First-principles data

crystal, space group, case, method, remark, result
amorphous In-Ga oxide (In:Ga = 2:1), -, "In atom (neighbours O at 2.09, 2.13, 2.15 and 2.15 Å; H at 1.83 Å; nearest metal Ga at 3.25 Å; 1.83 Å from the defect) at an O vacancy holding one H (charge +1; as H on metal; the missing O was bonded to 2 In and 1 Ga; nearest metals Ga at 1.9 Å, In at 2.0 Å, In at 2.1 Å, Ga at 3.4 Å and In at 3.6 Å)", LAK on r2SCAN geometries, "such values missed their lab check, which had only other elements; a learned potential made the glass", C_Q(¹¹⁵In) 287 MHz; electric field gradient asymmetry parameter 0.12
bare RuAl(110), -, "C atom (in C2H5; bonded to 2 H and C, and to 2 Ru of the surface; one of 2 alike) of reacted GaEt3 (split into C2H5Ga (on Al and Ru) and 2 × C2H5 (on Ru)), coverage 1.00 per nm²", RPBE ΔSCF on r2SCAN+rVV10 geometries, "its lab check passed, but had no case like this; other products may be lower", "C 1s binding energy (referenced to the Fermi level, calibrated to one measured line) 284.81 eV"
CH3C(CH3)N(ads) → CH3C(CH2)N(ads) + H(ads) on NiSi(111) with mixed Ni/Si termination, -, -, harmonic transition-state theory on rev-vdW-DF2, this method missed its lab check on barriers, "decadic logarithm of the forward rate coefficient in s⁻¹ at 200 °C 5.1; decadic logarithm of the forward rate coefficient in s⁻¹ at 300 °C 6.6; decadic logarithm of the forward rate coefficient in s⁻¹ at 400 °C 7.6; 300 °C reverse rate constant per site at unit coverages, log10(k/s⁻¹) 1.9"
Au_3 cluster supported on a WSe2 monolayer, -, lowest heaped or upright form, r2SCAN+rVV10, -, "shortest Au-Au distance in the cluster 2.55 Å; shortest interatomic distance to Se in the surface 2.48 Å; net Bader charge of the cluster -0.20 e; cluster-projected net spin moment, Hirshfeld scheme 0.7 μB; cluster–support adhesion energy, E_adh (gas-phase cluster fixed in the adsorbed geometry as reference, positive for binding) 2.15 eV"
V_N defect in the interface region of Si3N4 on Si(111), -, "2.9 Å into the amorphous Si3N4 from interface 2, at a site bonded to 3 Si", HISS, one site in one model; includes a wider rearrangement of the stack; the same calculation in HSE06 missed its lab check, U_eff = E(q+1) + E(q−1) − 2E(q) at q = 0 -2.14 eV
an isolated pair of neutral Nb and Bi atoms, -, "lowest electronic state found, head-on collision, by centre-of-mass energy", scalar-relativistic LDA, not checked against measurements, r_min(E = 300 eV) 0.996 Å; r_min(E = 1000 eV) 0.745 Å; r_min(E = 3000 eV) 0.543 Å
the gas-phase reaction SiMe3(NEt2) → SiMe3(NHEt) + C2H4, -, -, CCSD(T)//PBE0-D3(BJ), not checked against measurements, reaction enthalpy at 298 K 69.8 kJ mol⁻¹
"GaEt3 adsorbed on hydroxylated anatase TiO2(001), with 4.7 terminal OH per nm²", -, "coverage 0.78 per nm², intact", r2SCAN+rVV10, not checked against measurements; the real surface's reconstruction is left out, "adsorption energy, negative when adsorption is favourable -1.04 eV"
electron-induced heterolytic cleavage PtOCl → PtCl⁺ + O⁻ in the gas phase, -, -, PBE0-D3(BJ)//ωB97X-D3(BJ), not checked against measurements; a ground state's spin is unsure, reaction threshold energy from thermochemistry at 0 K 12.06 eV
Si dangling bond (backed by three O) with added H near the interface of nitrided SiO2 on Si0.75Ge0.25(110) strained to Si, -, 6.1 Å into the amorphous SiO2 from interface 1, r2SCAN meta-GGA, one site in one model; a lower structure may be missing; the same calculation in HSE06 missed its lab check, binding energy (positive if bound) relative to interstitial H 5.3 Å into the amorphous SiO2 (Fermi level at the VBM of Si0.75Ge0.25) 3.07 eV; binding energy (positive if bound) relative to interstitial H 5.3 Å into the amorphous SiO2 (Fermi level at mid-gap of Si0.75Ge0.25) 3.31 eV; binding energy (positive if bound) relative to interstitial H 5.3 Å into the amorphous SiO2 (Fermi level at the CBM of Si0.75Ge0.25) 3.03 eV
CdS, P63mc, "I1 stacking fault on (0001), under 2% compressive biaxial strain in the plane", LDA on r2SCAN geometries, -, "fault-induced potential step ΔV (electron potential energy), crossing towards the cation face -0.018 eV"
gas-phase dissociation AlH(NMe3)⁺ → AlH⁺ + NMe3, -, -, ωB97M-V//ωB97X-D3(BJ), not checked against measurements, reaction energy for dissociation at 0 K 2.60 eV
isolated slab with 2 metal-atom layers built from bulk ferroelectric Pca21 HfO2 in the (001) orientation, -, "polar axis c, with 2 H2O taken up on each face and 1 × (H⁺ taken off on the positive face and H⁺ added on the negative face) per 26 Å² cell", one-shot HSE06 on r2SCAN+rVV10 orbitals and geometries, "not checked against measurements; rough, as the bare film leaves this phase", "energy change per cell on H2O uptake, relative to the bare film (negative if favourable) -4.411 eV"
Mg substituting for Hf at the 180° domain wall on (010) in ferroelectric orthorhombic (Pca2_1) Hf0.5Zr0.5O2, -, "with the tetragonal pattern kept and the polar layers in register, cations ordered in planes that alternate along c, charge -2, defect at (0, 0, 0) of the non-polar parent's cell, one defect per 53 Å² of wall", r2SCAN on r2SCAN+rVV10 geometries, "not checked against measurements; uncorrected for its images' field, which can attract the wall", absolute value of the defect energy difference between the two domains 0.002 eV
β-Si3N4(0001) with 6.0 OH and 6.0 NH per nm², -, "reaction O-H* + Ru(cymene)(chd) → O-Ru(cymene)(chd·H)* (Ru(cymene)(chd) = (1,3-cyclohexadiene)(p-cymene)ruthenium), 1.50 nm² cell", ωB97M-V//r2SCAN+rVV10, r2SCAN+rVV10 missed its lab check on barriers; a lower path may exist; the slab has a lower form, Ea from the adsorbed state 1.73 eV; transition-state energy relative to the separated reactants 0.71 eV
Co at the Cu Σ11 (332) symmetric tilt GB with [1-10] tilt axis (fcc), -, "substituting on the most open Cu site, one solute atom per 1.20 nm²", r2SCAN meta-GGA, this method missed its lab check, "solute segregation energy, referenced to a substitutional site in bulk Cu (negative values favour segregation) 0.07 eV"
a shorted capacitor of polar (Pca21) Hf0.5Zr0.5O2 (001) between Mo(110) electrodes, -, "8 cation planes thick, ordered alloy, bcc Mo strained to fit the film, abrupt single-domain model, polarization counted from cubic fluorite, polarized from bottom to top, with one O vacancy between cation planes 1 and 2 from the bottom, on a site that is fourfold in the bulk, one per 79 Å², neutral cell, planes counted from the interface that the polarization points away from", r2SCAN+rVV10, not checked against measurements; the defect is spread over several sites, PDOS of cation plane 1 at the Fermi level 0.13 per eV per cation; PDOS of cation plane 2 at the Fermi level 0.0093 per eV per cation; PDOS of cation plane 3 at the Fermi level 0.00070 per eV per cation; PDOS of cation plane 4 at the Fermi level 4.8e-05 per eV per cation; PDOS of cation plane 5 at the Fermi level 5.9e-05 per eV per cation; PDOS of cation plane 6 at the Fermi level 0.00069 per eV per cation
reaction cyclo[CH(SiI)CHCHCHCH]* → cyclo[CH(Si)CHCHCHCH]* + I* on Si-terminated TiSi(210) (axes b < c < a), -, -, optB88-vdW//rev-vdW-DF2, not checked against measurements, "reaction energy relative to isolated adsorbed species, without coadsorbate interactions 0.29 eV"
the reaction Ir(acac)3(g) + 3/2 SiH(CH3)3(g) → Ir(s) + 3/2 SiH3OC(CH3)(CHC(CH3)(O))(g) + 3/2 Hacac(g) + 9/4 C2H4(g), -, "Hacac: acetylacetone (enol), acac: acetylacetonate", ωB97M(2) with measured sublimation enthalpies, the same calculation in ωB97M-V missed its lab check, ΔH_298K for the reaction 3.40 eV
the reaction IrF2* → IrF* + F* on Al/Ir-terminated IrAl(110), -, -, rev-vdW-DF2, the surface itself rearranges, "TS Ir···F distance (bond cleavage) 2.31 Å; transition-state imaginary-mode wavenumber with immobile slab atoms, sign dropped 156 1/cm; net adsorbate charge at the transition state from Bader analysis -1.57 e; ZPE correction to the forward barrier -0.03 eV"
Mo (molybdenum), "Im-3m, #229", "in biaxial tension in (111), equal strains in the plane, free along its normal", r2SCAN meta-GGA, -, M_biaxial (small-strain limit) 403 GPa
"W (110), bare", -, "reaction Ti(NMe2)4 → C8H23N4Ti* + H* (by C-H scission; Ti(NMe2)4 = tetrakis(dimethylamido)titanium), 1.13 nm² cell", rev-vdW-DF2//r2SCAN+rVV10, not checked against measurements, "reaction energy to the adsorbed products, relative to the separated reactants -4.13 eV"
step in which adsorbed MoOCl4 and adsorbed SiH3 react to give adsorbed MoOCl3 and adsorbed SiH3Cl on Si-terminated Mo3Si(110), -, -, r2SCAN+rVV10//rev-vdW-DF2, this method puts whole depositions too far uphill, "reaction energy relative to isolated adsorbed species, without coadsorbate interactions -0.52 eV"
Pca2_1 ZrO2 with 12.5 cat.% Y clustered on adjacent cation sites and compensating V_O on 3.12% of O sites, -, "stress-free, Zr28Y4O62 cell", HSE06 on r2SCAN+rVV10 geometries, not checked against measurements; the polar phase is strongly distorted, calculated band gap Eg (counting any defect levels) 5.4 eV
additional Al atom in organosilicate glass (SiCOH) with a 25% fraction of CH2 bridging groups, -, "charge +3, mean over cells' lowest sites", r2SCAN meta-GGA, the glass is a bond-switching model, QTAIM charge of Al 2.60 e; spin moment of the whole cell (N↑ − N↓) 0 μB
"In-Ga-Zn oxide (amorphous, 1:1:2 metal atomic ratio)", -, "O atom (neighbours Zn at 1.99 Å (which has 4 O), In at 2.09 Å (6 O), In at 2.10 Å (6 O), Zn at 2.11 Å (3 O); 2.53 Å from the defect) at interstitial H (charge -1; as H on metal; nearest metals Zn at 1.6 Å, Zn at 1.9 Å, Zn at 2.6 Å, Ga at 2.8 Å and Zn at 3.2 Å)", HSE06 on r2SCAN geometries, such values missed their lab check; a learned potential made the glass; usually not the lowest form at this charge, ¹⁷O C_Q 1.95 MHz; electric field gradient asymmetry parameter 0.27
amorphous SiO2 surface bearing 4.1 OH groups per nm², -, "reaction [C5H13O2Si]* + Ru(PhEt)(Et-chd) → [C5H13O2Si]Ru(PhEt)* + Et-chd (Ru(PhEt)(Et-chd) = (1-ethyl-1,4-cyclohexadiene)(ethylbenzene)ruthenium) at a full inhibitor layer of trimethoxy(propyl)silane (bound by Si(nPr)(OMe)3 + H* → SiC5H13O2* + CH4O; 2.8 per nm²), 1.45 nm² cell, gas at 10 Pa", transition-state theory on optB88-vdW//r2SCAN+rVV10, "not checked against measurements; crowded by its periodic images; from a constrained structure, not a true saddle; one patch of a glass that a learned potential made; the constraint may raise the top; the slab has a lower form; the true top may be higher; with estimated vibrations", activation energy for reaction out of the adsorbed state from the Arrhenius equation at 250 °C 2.94 eV; log10 of the forward rate constant from the adsorbed state (s⁻¹) at 250 °C -15.4
amorphous Ga-Zn-O with Ga:Zn = 5:1, -, "O vacancy holding two H (charge +1; as two H on metals; the missing O was bonded to 2 Ga and 2 Zn; nearest metals Ga at 2.0 Å, Zn at 2.0 Å, Zn at 2.3 Å, Ga at 2.4 Å and Ga at 3.3 Å)", HSE06 on r2SCAN geometries, not checked against measurements; a learned potential made the glass; this form is never the stable one in HSE06, "second-moment width √M2 of the full In, Ga and H ESR hyperfine envelope 17.2 mT; root-mean-square width of the entire electron spin resonance spectrum arising from indium, gallium and hydrogen hyperfine interactions (neglecting the nucleus that broadens it most) 6.8 mT; spin participation ratio (as a fraction of a cell of about 170 atoms) 0.032"
a-In-Ga-Zn-O (In:Ga:Zn = 1:2:1) containing an H_i defect, -, "charge -1, as a hydroxyl whose O is bonded to Zn at 1.95 Å, Zn at 1.95 Å, In at 2.64 Å, with the next O 1.91 Å from H", r2SCAN meta-GGA, a learned potential made the glass; this method's wavenumbers just missed their lab check, harmonic O–H stretch wavenumber 3462 1/cm; d(O–H) 0.979 Å; Bader atomic charge of H 0.60 e
monocation [Cu(N2H4)(H2O)3]⁺ in water solution, -, "tetrahedral, singlet, ligand bound by 1 amine N; ligand, in any protonation state: hydrazine", ωB97M-V/SMD//B3LYP-D4 with 12 explicit outer waters, -, net intrinsic atomic orbital charge of the outer-sphere water molecules 0.15 e
the reaction C2H2* → CHC* + H* on Al-terminated γ-TiAl(110), -, -, optB88-vdW//rev-vdW-DF2, the same calculation in rev-vdW-DF2 missed its lab check, forward activation barrier from the adsorbed reactant 0.54 eV; transition-state energy relative to the gas-phase reactant -2.06 eV
gas-phase reaction Ti(NEtMe)4 → Ti(NEtMe)3 + NEtMe, -, -, PBE0-D3(BJ), -, interatomic distance from titanium to the nitrogen atom of the leaving ligand in the reactant 1.906 Å; Σ(Wiberg-Mayer bond orders) to the leaving ligand 0.94; compliance-based force constant of the bond that breaks 295 N/m; q_Bader(leaving ligand) in the reactant -0.54 e; electronic dissociation energy to unrelaxed fragments 367 kJ mol⁻¹